According to HSE06, the point defect v(O)^× in triclinic Y4Zr3O12 in #1 has a vacancy-induced Δμ_tot of 0.00 μB.
At the r²SCAN+U level, the point defect v(Fe)^× in triclinic Ca3MgFe2(CO3)6 in #2 shows a vacancy-induced Δμ_tot of 4 μB.
According to r²SCAN+rVV10, the point defect v(Se)^× in orthorhombic CdZn4Te4Se in #44 has a vacancy-induced Δμ_tot of 0.00 μB.
At the r2SCAN level, the point defect v(Al)^× in Ti2AlC MAX phase shows a vacancy-induced Δμ_tot of 0.00 μB.
According to r2SCAN, the point defect v(Bi)^× in rhombohedral Bi8Te3 in #166 has a vacancy-induced Δμ_tot of 0.00 μB.
At the r2SCAN level, a neutral Sc vacancy in ScMoO4 in P-1 shows a vacancy-induced Δμ_tot of 1 μB.
According to r2SCAN, the point defect v(Al)^× in hexagonal InAlSe3 in #169 has a vacancy-induced Δμ_tot of 1 μB.
At the r2SCAN level, the point defect v(Te)^× in monoclinic ZnGa2Ge3Te2 in #5 shows a vacancy-induced Δμ_tot of 0.00 μB.
According to r2SCAN, a neutral S vacancy in CaHfS3 in Pnma has a vacancy-induced Δμ_tot of 0.00 μB.
According to r²SCAN+rVV10, the point defect v(Se)^× in rhombohedral ScInSe2 in #166 has a vacancy-induced Δμ_tot of 0.00 μB.
According to r2SCAN, the point defect v(Co)^× in tetragonal HfCoPt2 in #123 has a vacancy-induced Δμ_tot of 1.8 μB.
According to r²SCAN+rVV10, the point defect v(Se)^× in monoclinic Cu2CdIn2Se5 in #8 has a vacancy-induced Δμ_tot of 0.00 μB.
At the r2SCAN level, the point defect v(O)^× in triclinic NaLaPdO3 in #2 shows a vacancy-induced Δμ_tot of 0.00 μB.
According to r2SCAN, the point defect v(O)^× in monoclinic Y2MgBe2Si2O10 in #14 has a vacancy-induced Δμ_tot of 0.00 μB.
At the r²SCAN+rVV10 level, the point defect v(Te)^× in hexagonal Na6MnTe4 in #186 shows a vacancy-induced Δμ_tot of 0.00 μB.
At the HSE06 level, the point defect v(O)^× in O3-NaScO2 shows a vacancy-induced Δμ_tot of 0.00 μB.
According to r2SCAN, the point defect v(O)^× in orthorhombic BiPd3O6 in #65 has a vacancy-induced Δμ_tot of 0.00 μB.
According to r2SCAN, the point defect v(W)^× in monoclinic LiHoW2O8 in #13 (remark: 4f moments left out) has a vacancy-induced Δμ_tot of 0.00 μB.
According to HSE06, a neutral O vacancy in MgZnO2 in P3m1 has a vacancy-induced Δμ_tot of 0.00 μB.
According to r²SCAN+U, the point defect v(Mo)^× in monoclinic Gd2Mo3O12 has a vacancy-induced Δμ_tot of -2 μB.
At the r²SCAN+rVV10 level, the point defect v(N)^× in orthorhombic La2FeN3 in #71 shows a vacancy-induced Δμ_tot of 0.00 μB.
At the r²SCAN+rVV10 level, the point defect v(Si)^× in trigonal Bi4SiTe7 in #164 shows a vacancy-induced Δμ_tot of 0.00 μB.
At the r2SCAN level, the point defect v(N)^× in orthorhombic LiGe2N3 in #36 shows a vacancy-induced Δμ_tot of 1 μB.
According to r²SCAN+rVV10, the point defect v(Cd)^× in trigonal Mg4CdSe5 in #156 (remark: unsure) has a vacancy-induced Δμ_tot of 0.00 μB.
At the r²SCAN+rVV10 level, the point defect v(S)^× in cubic spinel CuIn5S8 shows a vacancy-induced Δμ_tot of 0.00 μB.
According to r2SCAN, the point defect v(Al)^× in CuAu-ordered GaAlAs2 has a vacancy-induced Δμ_tot of 2.72 μB.
At the r²SCAN+U level, the point defect v(O)^× in monoclinic Ni2P2O7 in #12 shows a vacancy-induced Δμ_tot of 0.00 μB.
According to r2SCAN, the point defect v(N)^× in cubic Ca5B3N6 in #229 has a vacancy-induced Δμ_tot of 0.00 μB.
At the r2SCAN level, the point defect v(Mg)^× in orthorhombic Mg2HgTe3 in #36 shows a vacancy-induced Δμ_tot of 0.00 μB.
According to r2SCAN, the point defect v(O)^× in rhombohedral Sr3(AsO4)2 in #166 has a vacancy-induced Δμ_tot of 0.00 μB.
According to r²SCAN+U, the point defect v(Al)^× in triclinic AlW3O8 in #2 has a vacancy-induced Δμ_tot of 3 μB.
According to r2SCAN, the point defect v(Cu)^× in tetragonal CuAlOS in #129 has a vacancy-induced Δμ_tot of 0.00 μB.